{"compound": "La2Pt2Si", "space_group": "Immm", "method": "DFT-r2SCAN", "unscreened Drude plasma frequency ħω_p [eV]": 3.07, "minimum unscreened plasma energy over polarizations [eV]": 2.51, "lowest-energy plasmon [eV]": 12.68, "solar absorptivity of the opaque material [%]": 46, "T_vis of a 10 nm film [%]": 27, "hyperbolic bandwidth [eV]": 0.00}
{"compound": "Np2O(PO4)2", "space_group": "Cmce", "method": "DFT-r2SCAN", "formation energy [eV/atom]": -3.03}
{"compound": "Ca2Ni4GaAs3", "space_group": "P-4m2", "method": "DFT-r2SCAN", "reflection dip wavelength λ_dip [nm]": 400, "R_min at the reflectivity dip [%]": 28}
{"compound": "BaAu9Bi2", "space_group": "R-3m", "method": "DFT-r2SCAN", "reflectivity (450 nm) [%]": 52, "reflectivity (550 nm) [%]": 56, "reflectivity (633 nm) [%]": 54, "reflectivity (650 nm) [%]": 55}
{"compound": "ScAsSe", "space_group": "I4/mmm", "method": "DFT-r2SCAN", "density of states at the Fermi level [per eV per atom]": 0.10}
{"compound": "NaCa3Sb2H", "space_group": "Immm", "method": "r²SCAN+rVV10", "E_above_hull [meV atom⁻¹]": 3, "cohesive energy Ec [eV/atom]": 3.28, "mass density [g/cc]": 3.65, "heat of formation with spin-orbit effects included [eV/atom]": -1.036}
{"compound": "LaIr5Si2", "space_group": "Immm", "method": "DFT-r2SCAN", "ħω_p [eV]": 4.42, "root-mean-square Fermi velocity [×10⁵ m/s]": 4.28, "λ × ρ0 [×10⁻¹⁶ Ω m²]": 11.8, "ħω_p,min [eV]": 4.03, "maximum Drude plasma frequency [eV]": 4.93, "resistivity–mean free path product along the best axis [×10⁻¹⁶ Ω m²]": 9.74}
{"compound": "Ba7Ca", "space_group": "Fm-3m", "method": "DFT-r2SCAN", "cell volume per atom [A^3/atom]": 63.7}
{"compound": "CoMn3O8", "space_group": "P6_3mc", "method": "r²SCAN+U", "bulk modulus B0 [GPa]": 158}
{"compound": "TiAgAu", "space_group": "P4/nmm", "method": "DFT-r2SCAN", "average QTAIM atomic volume of Ti [Å^3]": 12.6, "average QTAIM atomic volume of Ag [Å^3]": 16.7, "average QTAIM atomic volume of Au [Å^3]": 21.7}
{"compound": "Dy2Co2Al", "space_group": "Immm", "method": "DFT-r2SCAN", "net moment of the non-4f electrons [μB per formula unit]": 0.00}
{"compound": "NaCrSnF6", "space_group": "P-31c", "method": "r²SCAN+U", "total magnetic moment per atom [Bohr magnetons per atom]": 0.33}